Formula  Space group  System  Functional  Binding energy (Al_Hf^{0} + Ta_Hf^{+} ⇌ (Al_Hf-Ta_Hf)^{+}, energy released on pairing) [eV]  Binding energy (Al_Hf^{-} + Ta_Hf^{+} ⇌ (Al_Hf-Ta_Hf)^{0}, energy released on pairing) [eV]  Binding energy (Al_Hf^{-} + Ta_Hf^{0} ⇌ (Al_Hf-Ta_Hf)^{-}, energy released on pairing) [eV]  Binding energy (Al_Hf^{-} + Ta_Hf^{-} ⇌ (Al_Hf-Ta_Hf)^{2-}, energy released on pairing) [eV]
HfO2  Pca21  Al on Hf's site next to Ta on Hf's site  r2SCAN  0.26  0.39  0.08  -0.10